| compound | symmetry | case | method | remark | result |
|---|---|---|---|---|---|
| Mg0.2Sr0.8O/gallium nitride | - | - | r2SCAN | a learned potential made the glass | insulator density 4.15 g/cm³; insulator's optical permittivity 3.28 |
| TiMo3 | Immm | (110) surface | r2SCAN | - | surface energy 3.03 J/m2 |
| pentatitanium trisilicide in contact with Cd2SeTe(001) | - | - | r2SCAN with HSE06 band edges | this method failed a lab check: a barrier's change between two contacts on one III–V crystal; this method failed a lab check: a barrier's change between two nitrides or other such compounds on Si or Ge | electron barrier -0.145 eV; hole barrier 1.24 eV |
| tetragonal lead chlorofluoride (001)/cuprite cuprous oxide (110) interface | - | - | r2SCAN+rVV10 | - | shortest distance across 2.18 Å |
| tetragonal zinc gallium selenide (100) covered by orthorhombic strontium bismuth tantalate (100) | - | - | r2SCAN+rVV10 with HSE06 band edges | - | valence offset (film less substrate) -2.37 eV; conduction offset (film less substrate) -1.06 eV |
| orthorhombic magnesium dititanate (110) covered by wolframite indium niobate (010) | - | - | r2SCAN+rVV10 with HSE06 band edges | - | valence offset (film less substrate) -0.502 eV; conduction offset (film less substrate) -0.0835 eV |
| trigonal hafnium diselenide (0001) covered by monoclinic yttrium disilicate (110) | - | - | r2SCAN+rVV10 with HSE06 band edges | - | valence offset (film less substrate) -1.29 eV; conduction offset (film less substrate) 4.33 eV |
| trigonal SrMg2As2(10-11)/hexagonal beryllium oxide (10-10) interface | - | - | r2SCAN+rVV10 | - | work of separation 0.638 J/m²; shortest distance across 2.21 Å; interface dipole 0.109 eV |